A zirconium–hydrogen defect pair (Zr_Hf–H_i) in monoclinic hafnium oxide (charge +1, C1 symmetry, local vibrational mode: the 2nd highest of 2, a bend or wag of H across its bond to O) was studied in r2SCAN, where its kinetic energy distribution (KED) fraction for the H atom in the defect equals 0.89 and its fraction of the mode's kinetic energy on one O atom 0.98 Å from the defect H atom equals 0.07.

Within r2SCAN, Al on Si's site next to C on Si's site in diamond cubic Si [Fd-3m] (charge -1, C3v symmetry, local vibrational mode: the 2nd highest of 2) is found to have a kinetic energy distribution (KED) fraction for the C atom in the defect of 0.80, a kinetic energy distribution (KED) fraction for the Al atom in the defect of 0.08, a squared amplitude of the normalized mass-weighted eigenvector on a Si atom 1.97 Å from the defect C, largest of 3 such values of 0.03, a squared amplitude of the normalized mass-weighted eigenvector on a Si atom 1.97 Å from the defect C, 2nd largest of 3 such values of 0.03, a squared amplitude of the normalised mass-weighted eigenvector on a Si atom 1.97 Å from the defect C, 3rd largest of 3 such values of 0.03 and an angle of the mode eigenvector to a ⟨111⟩ axis at the defect's carbon atom of 3 degrees.

Within r2SCAN, an aluminum–carbon defect pair (Al_Si–C_Si) in alpha-quartz silica (charge -1, C1 symmetry, local vibrational mode: the highest of 5, mainly a stretch of O-C) (remark: may lie within the host's longitudinal optical band) is found to have a kinetic energy distribution (KED) fraction for the C atom in the defect of 0.41, a fraction of the mode's kinetic energy on one O atom 1.32 Å from the defect C atom of 0.29 and an angle of the mode eigenvector to the crystallographic c axis at the defect's carbon atom of 42 degrees.

Within r2SCAN, an oxygen–tantalum defect pair (O_S–Ta_Mo) in molybdenite (molybdenum disulfide) [No. 194] (2H polytype, at the measured lattice, charge -1, Cs symmetry, local vibrational mode: the highest of 3) is found to have a kinetic energy distribution (KED) fraction for the O atom in the defect of 0.85, a fraction of the mode's kinetic energy on a Mo atom 2.08 Å from the defect's O atom (larger fraction of 2 such atoms) of 0.03, a kinetic energy fraction of the mode localized on the smaller contributor of the 2 Mo neighbors at 2.08 Å from the defect O of 0.03 and an angle of the mode eigenvector to the crystallographic c axis at the defect's oxygen atom of 8 degrees.

Within r2SCAN, substitutional magnesium on the silicon site (Mg_Si) in beta-silicon nitride (charge -2, Cs symmetry, local vibrational mode: the highest of 3, mostly of atoms other than the defect's Mg) is found to have a fraction of the mode's kinetic energy on an N atom 1.94 Å from the defect's Mg (larger fraction of 2 such atoms) of 0.41 and a mode kinetic energy fraction on N at 1.94 Å from the defect Mg atom (lower value of 2 such neighbors) of 0.32.

Within r2SCAN, a germanium–nitrogen defect pair (Ge_Y–N_O) in cubic yttrium oxide (charge +4, C1 symmetry, local vibrational mode: the 2nd highest of 4 found about its light atoms, an asymmetric O-N-O stretch) is found to have a squared amplitude of the normalized mass-weighted eigenvector on an O atom close to the defect of 0.32, a kinetic energy distribution (KED) fraction for the N atom in the defect of 0.30, a fraction of the mode's kinetic energy on one O atom 1.45 Å from the defect N atom of 0.14, a fraction of the mode's kinetic energy on one O atom 1.48 Å from the defect N atom of 0.06, a squared amplitude of the normalized mass-weighted eigenvector on a Ge atom 1.89 Å from the defect N of 0.06 and an angle of the mode eigenvector to a ⟨100⟩ axis at the defect's nitrogen atom of 23 degrees.

Si on Ga's site next to interstitial H in β-Ga2O3 [C2/m] (charge 0, at a 4-fold site of Ga, C1 symmetry, local vibrational mode: the 5th highest of 5, mainly a stretch of O-Si) was studied in r2SCAN (remark: may lie within the host's longitudinal optical band), where its fraction of the mode's kinetic energy on an O atom 1.70 Å from the defect's Si (larger fraction of 2 such atoms) equals 0.31, its kinetic energy distribution (KED) fraction for the Si atom in the defect equals 0.17, its mode kinetic energy fraction on O at 1.70 Å from the defect Si atom (lower value of 2 such neighbors) equals 0.07 and its fraction of the mode's kinetic energy on one O atom 1.73 Å from the defect Si atom equals 0.02.

Within r2SCAN, a boron–vacancy defect pair (B_Si–V_C) in 4H-silicon carbide (4H polytype, charge +1, C3v symmetry, local vibrational mode: the only one, mostly of atoms other than the defect's B, 2-fold degenerate, in a phonon gap) is found to have a fractional contribution of a nearby carbon atom to the kinetic energy of the mode (3rd highest of 4 such contributions) of 0.04 and a normalized kinetic energy distribution (KED) weight of the C atom contributing 4th most to the mode out of 4 nearby of 0.03.

A nitrogen–hydrogen defect pair (N_O–H_i) in IGZO [No. 10] (Ga and Zn ordered in rows, charge 0, Cs symmetry, local vibrational mode: the 3rd highest of 3, a bend or wag of H across its bond to N) was studied in r2SCAN, where its kinetic energy distribution (KED) fraction for the H atom in the defect equals 0.95 and its kinetic energy distribution (KED) fraction for the N atom in the defect equals 0.02.

Within r2SCAN, a hydrogen–oxygen defect pair (H_i–O_i) in zinc-blende Si0.5Ge0.5 (an ordered alloy, charge +1, C1 symmetry, local vibrational mode: the 5th highest of 5 found about its light atoms, in a phonon gap) (remark: further local modes may be missing) is found to have a kinetic energy distribution (KED) fraction for the O atom in the defect of 0.34, a squared amplitude of the normalized mass-weighted eigenvector on a Si atom 1.72 Å from the defect O of 0.25, a fraction of the mode's kinetic energy on a nearby Ge atom (larger contribution of 2 such atoms) of 0.13, a mode kinetic energy fraction on the smaller contributor of 2 nearby Ge atoms of 0.08, a kinetic energy distribution (KED) fraction for the H atom in the defect of 0.02 and an angle of the mode eigenvector to a ⟨110⟩ axis at the defect's oxygen atom of 20 degrees.

An interstitial hydrogen atom (H_i) in tungstenite (tungsten disulfide) [No. 194] (2H polytype, at the measured lattice, charge 0, Cs symmetry, local vibrational mode: the 2nd highest of 4, a bend or wag of H across its bond to S) was studied in r2SCAN, where its kinetic energy distribution (KED) fraction for the H atom in the defect equals 0.95, its fraction of the mode's kinetic energy on one S atom 1.43 Å from the defect H atom equals 0.04 and its angle of the mode eigenvector to the crystallographic c axis at the defect's hydrogen atom equals 43 degrees.

Within r2SCAN, B on Ga's site next to F on N's site in wurtzite GaN [P63mc] (charge +2, Cs symmetry, local vibrational mode: the 8th highest of 9, in a phonon gap) is found to have a fraction of the mode's kinetic energy on one N atom 1.52 Å from the defect B atom of 0.25, a fraction of the mode's kinetic energy on an N atom 1.53 Å from the defect's B (larger fraction of 2 such atoms) of 0.25, a kinetic energy distribution (KED) fraction for the B atom in the defect of 0.19 and a mode kinetic energy fraction on N at 1.53 Å from the defect B atom (lower value of 2 such neighbors) of 0.12.

A nitrogen–hydrogen defect pair (N_O–H_i) in bixbyite indium oxide [No. 206] (charge 0, C1 symmetry, local vibrational mode: the highest of 4, mainly a stretch of N-H) was studied in r2SCAN, where its kinetic energy distribution (KED) fraction for the H atom in the defect equals 0.94, its kinetic energy distribution (KED) fraction for the N atom in the defect equals 0.06 and its angle of the mode eigenvector to a ⟨111⟩ axis at the defect's hydrogen atom equals 5 degrees.

Within r2SCAN, a hydrogen–hydrogen defect pair (H_i–H_i) in theta-alumina [No. 12] (charge 0, Cs symmetry, local vibrational mode: the 3rd highest of 5, a rattling of H2 mixed with its rotation, which is far from harmonic) is found to have a proportion of the vibrational mode's kinetic energy carried by one atom of the defect's hydrogen pair of 0.93.

Within r2SCAN, a carbon–hydrogen defect pair (C_O–H_i) in ordered Hf0.5Zr0.5O2 [No. 7] (polar orthorhombic phase, Hf and Zr in alternate (001) planes, charge +3, at a 3-fold site of O, C1 symmetry, local vibrational mode: the 4th highest of 5) (remark: the structure may be metastable in r2SCAN) is found to have a kinetic energy distribution (KED) fraction for the C atom in the defect of 0.61, a fraction of the mode's kinetic energy on one O atom 1.44 Å from the defect C atom of 0.28 and a fraction of the mode's kinetic energy on one O atom 1.46 Å from the defect C atom of 0.10.

Within r2SCAN, Al on Zr's site next to C on O's site in monoclinic ZrO2 [P21/c] (charge +3, at a 3-fold site of O, C1 symmetry, local vibrational mode: the highest of 3, mainly a stretch of O-C) is found to have a kinetic energy distribution (KED) fraction for the C atom in the defect of 0.61 and a fraction of the mode's kinetic energy on one O atom 1.27 Å from the defect C atom of 0.37.

Within r2SCAN, a boron–boron defect pair (B_Mg–B_Mg) in periclase (magnesium oxide) (charge 0, C2 symmetry, local vibrational mode: the 2nd highest of 6, shared by the defect's B and B) (remark: the structure may be metastable in r2SCAN) is found to have a proportion of the vibrational mode's kinetic energy carried by the other atom of the defect's B pair of 0.35, a proportion of the vibrational mode's kinetic energy carried by one atom of the defect's boron pair of 0.34, a fraction of the mode's kinetic energy on an O atom 1.49 Å from the defect's B (larger fraction of 2 such atoms) of 0.10, a mode kinetic energy fraction on O at 1.49 Å from the defect B atom (lower value of 2 such neighbors) of 0.09, a fraction of the mode's kinetic energy on one O atom 1.60 Å from the defect B atom of 0.02 and a fraction of the mode's kinetic energy on one O atom 1.61 Å from the defect B atom of 0.02.

A nitrogen–oxygen defect pair (N_P–O_P) in zinc-blende indium phosphide [No. 216] (charge 0, Cs symmetry, local vibrational mode: the 6th highest of 6, in a phonon gap) was studied in r2SCAN, where its kinetic energy distribution (KED) fraction for the O atom in the defect equals 0.60, its fraction of the mode's kinetic energy on one In atom 2.20 Å from the defect O atom equals 0.11, its fraction of the mode's kinetic energy on an In atom 2.21 Å from the defect's O (larger fraction of 2 such atoms) equals 0.07, its mode kinetic energy fraction on In at 2.21 Å from the defect O atom (lower value of 2 such neighbors) equals 0.07, its fraction of the mode's kinetic energy on one In atom 2.27 Å from the defect N atom equals 0.02 and its angle of the mode eigenvector to a ⟨111⟩ axis at the defect's oxygen atom equals 1 degrees.

Within r2SCAN, a nitrogen–phosphorus defect pair (N_O–P_Si) in zircon-type hafnium silicate (charge -2, Cs symmetry, local vibrational mode: the 3rd highest of 3, in a phonon gap) is found to have a fraction of the mode's kinetic energy on one O atom 2.54 Å from the defect N atom of 0.49, a kinetic energy distribution (KED) fraction for the N atom in the defect of 0.33, a kinetic energy distribution (KED) fraction for the P atom in the defect of 0.04 and an angle of the mode eigenvector to the crystallographic c axis at the defect's nitrogen atom of 89 degrees.

Within r2SCAN, an interstitial nitrogen atom (N_i) in zincite (zinc oxide) (charge +1, Cs symmetry, local vibrational mode: the highest of 2, mainly a stretch of O-N) is found to have a kinetic energy distribution (KED) fraction for the N atom in the defect of 0.53, a fraction of the mode's kinetic energy on one O atom 1.26 Å from the defect N atom of 0.47 and an angle of the mode eigenvector to the crystallographic c axis at the defect's nitrogen atom of 55 degrees.